First-principles data

We ran r2SCAN+D3(BJ)-ATM+SOC on ZnTeO4 (P2/c, no. 13) (+3.6% (010) biaxial strain, out-of-plane dimension fixed) and found that its ΔE vs. the undeformed cell is 31.31 meV per atom and its average of the two in-plane principal stresses (tension taken as positive) is 11.48 GPa. When ordered Ga0.75Al0.25N (Pm, no. 6) is calculated with LDA (remark: doubtful: it includes the strain energy of another functional's geometry), the E_f is -1.1 eV per atom. When Cd4MnSeTe4 (R3m) is calculated with PET-OMat-S (machine-learned potential) (remark: not the ground state), the lowest zone-centre optic mode frequency (negative when imaginary) is 21.25 cm-1. We ran HSE06 on Fe2Co intermetallic (I4/mmm, no. 139) and found that its V/N is 12 A^3/atom.